Simulation summary

PBE run on Hf2CN (#59), (010) facet, 9.2 Å film finished: density of states within about 0.2 eV of the Fermi level = 0.122 states/eV per atom
AM05 run on Fe4Co intermetallic (#139), (001) facet, 14.3 Å film finished: density of states within about 0.2 eV of the Fermi level = 1.009 states/eV per atom, spin polarisation near the Fermi level = -54.93 %, largest spin moment on one atom = 3.076 μB